At the HSE06 level, CrFe$_4$Pd [F$\bar{4}$3m, no. 216] shows a DOS within ~0.2 eV of E$_F$ of 0.267 states/eV per atom, a spin polarisation near the Fermi level of 6.42 %, a Voigt–Reuss–Hill shear modulus of 66.83 GPa, a Hill Young's modulus E$_H$ of 171.0 GPa, a single-crystal elastic constant C11 of 221.4 GPa and a single-crystal elastic constant C12 of 82.86 GPa. According to LDA, Ta$_2$NbWS$_6$ [R3, no. 146] has a DOS within ~0.2 eV of E$_F$ of 0.552 states/eV per atom. According to WC, CaPdAgSi$_2$ [I$\bar{4}$m2, no. 119] has a DOS within ~0.2 eV of E$_F$ of 0.439 states/eV per atom. According to PBEsol, RuCuP [F$\bar{4}$3m, no. 216] has a DOS within ~0.2 eV of E$_F$ of 0.485 states/eV per atom, a mean Fermi speed of 6.167 10⁵ m/s, a Voigt–Reuss–Hill shear modulus of 67.85 GPa, a Hill Young's modulus E$_H$ of 184.0 GPa, a single-crystal elastic constant C11 of 300.1 GPa and a single-crystal elastic constant C12 of 169.5 GPa. At the r2SCAN+D3(BJ)-ATM+SOC level, BaMg$_3$La$_2$ [P4/mmm, no. 123] (under uniaxial strain of -3% in the [110] direction) shows a DOS within ~0.2 eV of E$_F$ of 0.884 states/eV per atom, an E$_{strain}$ of 4.199 meV atom⁻¹ and a tension-positive uniaxial stress of -1.358 GPa. At the HSE06 level, CaCu4As2 [R-3m] (+6.75% shear strain between [0001] and [1-100]) shows a DOS within ~0.2 eV of E$_F$ of 0.100 states/eV per atom, an E$_{strain}$ of 5.090 meV atom⁻¹ and a stress in shear of 1.577 GPa. At the TM level, ZrMoN [P4/nmm, no. 129] (under uniaxial strain of +1% in the [110] direction) shows a DOS within ~0.2 eV of E$_F$ of 0.426 states/eV per atom. According to LDA, ZrNi2P2 [I4/mmm] (-0.5% biaxial strain in the (100) plane) has a DOS within ~0.2 eV of E$_F$ of 0.373 states/eV per atom. According to r²SCAN, Hg$_2$B [P$\bar{3}$m1, no. 164] has a DOS within ~0.2 eV of E$_F$ of 0.316 states/eV per atom. At the WC level, LiScCuAl [F-43m] (on the lattice of LiScAuAl) shows a DOS within ~0.2 eV of E$_F$ of 0.189 states/eV per atom and a mean Fermi speed of 3.146 10⁵ m/s. At the LDA level, AuBe5-type ZrCu$_5$ shows a DOS within ~0.2 eV of E$_F$ of 0.557 states/eV per atom. At the LAK level, CaScSb [I4/mmm, no. 139] shows a DOS within ~0.2 eV of E$_F$ of 1.065 states/eV per atom. At the r2SCAN+SOC level, Sn$_2$PbSi [I$\bar{4}$2d, no. 122] (under uniaxial strain of -2% in the [110] direction) shows a DOS within ~0.2 eV of E$_F$ of 0.052 states/eV per atom. At the WC level, YCoAl$_2$ [Cmcm, no. 63] (under uniaxial strain of +1.5% in the [100] direction) shows a DOS within ~0.2 eV of E$_F$ of 0.789 states/eV per atom. At the rMS-RPBEl level, Ca$_3$Ru$_2$Au [P4/mmm, no. 123] shows a DOS within ~0.2 eV of E$_F$ of 0.578 states/eV per atom, a spin polarisation near the Fermi level of 5.48 % and a maximum local spin moment of 0.965 Bohr magnetons. At the r2SCAN+rVV10 level, IrPt$_2$Al$_3$ [Cmmm, no. 65] (cell parameters taken from IrCu$_2$Al$_3$) shows a DOS within ~0.2 eV of E$_F$ of 0.415 states/eV per atom. According to HSE06, BaZnAl$_3$ [I4mm, no. 107] has a DOS within ~0.2 eV of E$_F$ of 0.245 states/eV per atom, a Voigt–Reuss–Hill shear modulus of 43.00 GPa, a Hill Young's modulus E$_H$ of 101.7 GPa, a single-crystal elastic constant C11 of 103.4 GPa, a single-crystal elastic constant C12 of 15.07 GPa and a single-crystal elastic constant C13 of 38.24 GPa. According to vdW-DF2, ZrW$_2$S$_6$ [C2/m, no. 12] has a DOS within ~0.2 eV of E$_F$ of 0.333 states/eV per atom. According to r²SCAN, MoCu [Amm2, no. 38] (cell parameters taken from MoAg) has a DOS within ~0.2 eV of E$_F$ of 0.692 states/eV per atom. At the HSE06 level, Ca$_4$AlAs [P4/mmm, no. 123] shows a DOS within ~0.2 eV of E$_F$ of 0.281 states/eV per atom. At the PBEsol level, ReRh$_2$ [Cmcm, no. 63] (pressurized to 5 GPa) shows a DOS within ~0.2 eV of E$_F$ of 0.617 states/eV per atom. At the r2SCAN-L level, GaBNP [P3m1, no. 156] shows a DOS within ~0.2 eV of E$_F$ of 0.102 states/eV per atom. At the HSEsol+SOC level, CoAl$_7$ [P2/m, no. 10] (cell parameters taken from AgAl$_7$) shows a DOS within ~0.2 eV of E$_F$ of 0.378 states/eV per atom. At the LDA (VWN) level, B20 PtAl [P213] (+2.25% shear strain between [110] and [001]) shows a DOS within ~0.2 eV of E$_F$ of 0.209 states/eV per atom. At the HSE06 level, CuIr$_3$ [Cmmm, no. 65] (under uniaxial strain of -2.4% in the [100] direction) shows a DOS within ~0.2 eV of E$_F$ of 0.955 states/eV per atom, a mean Fermi speed of 4.648 10⁵ m/s, an E$_{strain}$ of 8.794 meV atom⁻¹ and a tension-positive uniaxial stress of -9.000 GPa. According to SCAN+rVV10, Ti$_2$WSi$_6$ [C222, no. 21] has a DOS within ~0.2 eV of E$_F$ of 0.258 states/eV per atom. According to HSE12, SrNi$_2$Si [R$\bar{3}$m, no. 166] has a DOS within ~0.2 eV of E$_F$ of 0.471 states/eV per atom and a mean Fermi speed of 6.539 10⁵ m/s. According to rVV10, ZnFeSe$_2$ [P$\bar{4}$m2, no. 115] (remark: not the ground state) has a DOS within ~0.2 eV of E$_F$ of 0.735 states/eV per atom, a mean Fermi speed of 1.689 10⁵ m/s, a spin polarisation near the Fermi level of -80.60 %, a Voigt–Reuss–Hill shear modulus of 13.93 GPa, a Hill Young's modulus E$_H$ of 35.46 GPa and a single-crystal elastic constant C11 of 67.52 GPa. According to BEEF-vdW, CaMnAs [P4/nmm, no. 129] has a DOS within ~0.2 eV of E$_F$ of 0.522 states/eV per atom, a spin polarisation near the Fermi level of 30.65 % and a maximum local spin moment of 2.177 Bohr magnetons. According to r²SCAN, BaCa$_3$Pd [Pm$\bar{3}$m, no. 221] (remark: doubtful) has a DOS within ~0.2 eV of E$_F$ of 0.859 states/eV per atom. According to SCAN, V$_3$In [Cmmm, no. 65] has a DOS within ~0.2 eV of E$_F$ of 1.141 states/eV per atom and a mean Fermi speed of 2.724 10⁵ m/s. At the WC level, MnSc$_2$O [R3m, no. 160] shows a DOS within ~0.2 eV of E$_F$ of 0.710 states/eV per atom, a mean Fermi speed of 2.609 10⁵ m/s, a spin polarisation near the Fermi level of -22.01 % and a maximum local spin moment of 3.313 Bohr magnetons.